Compound; Symmetry; Theory; Refractive index n (λ → ∞); High-frequency relative permittivity; n(589 nm); Long-wavelength refractive-index anisotropy; Birefringence at 589 nm; Absorption threshold for vertical transitions at α = 1 μm⁻¹ [eV]
SrCa4Co2N4; P4/ncc; r2SCAN shifted to the HSE06 gap; 2.52; 6.36; 3.06; 0.023; 0.238; 1.75